Computed values

When a surface Zr atom (bonded to 8 O; 1.9 Å below the adsorbate-free surface's top heavy atom) beside intact adsorbed BCl3 on OH-terminated m-ZrO2(-111) (4.5 bridging OH nm⁻²) (coverage 0.75 per nm²) is calculated with HSE06 ΔSCF on r²SCAN+rVV10 geometries (remark: its lab check passed, but had no case like this; a bond of the surface opens; less sure for a transition metal in a compound), the Zr 3d5/2 chemical shift referenced to the substrate's own Zr 3d5/2 line is 0.21 eV.